DFT results

- AlPO$_{4}$ (space group I-4, tetragonal), -1.2% uniaxial strain parallel to [110]: AM05 electron effective mass 1.21 m_0
- C$_{2}$SiN$_{4}$ (space group Cc, monoclinic), applied [010]–[001] shear of +2.25%: GGA-PBE (remark: doubtful: the k-points may have missed a band edge, or a crossing of bands) electron effective mass 1.26 m_0
- Cd$_{3}$S$_{2}$Se (space group Cm, monoclinic): r²SCAN electron effective mass 0.13 m_0
- ordered MgGe$_{0.5}$Si$_{0.5}$N$_{2}$ (space group Pc, monoclinic): GGA-PBEsol electron effective mass 0.30 m_0
- ordered Hf$_{0.25}$Zr$_{0.75}$O$_{2}$ (space group Pmmm, orthorhombic), P = 6 GPa: optB86b-vdW electron effective mass 0.82 m_0
- CuAlSi$_{2}$N$_{4}$ (space group I-4, tetragonal): GGA-PBE electron effective mass 0.41 m_0
- LuF3 (space group P-3c1): PBE+D3 electron effective mass 0.49 m_0
- Cs2SnGeBr6 (space group P4/m), +2.4% biaxial strain in the (100) plane, other dimensions held: GGA-PBE electron effective mass 0.13 m_0